Simulation summary

Task: estimate the r²SCAN+rVV10 result for RbReBr5 in C2/m, no. 12.
Answer: ΔEf -0.81 eV atom⁻¹

Task: estimate the PBE result for ZrSiO4 in I4_1/amd, no. 141.
Answer: G-modulus 96.9 GPa and Young's modulus 251 GPa
In experiments on it, the shear modulus is 109 GPa (zircon, single crystal, 298 K, isotropic average, nonmetamict) and the Young's modulus is 195 GPa (zircon, ceramic, 298 K, monolithic, average of four samples, flexure load-deflection).

Q: What does r²SCAN give for TiBeP in P4/nmm?
A: The incompressibility is 144 GPa.

Q: What does r²SCAN give for Ti4SiC3 in P6_3/mmc, no. 194?
A: The density ρ is 4.59 g cm⁻³, the formation energy with respect to competing phases is -2 meV atom⁻¹, the energy of cohesion is 6.72 eV atom⁻¹ and the DOS(EF) is 0.35 per eV per atom.
In experiments on Ti4SiC3 (P63/mmc), the density is 4.59 g/cm³ (theoretical density from lattice parameters).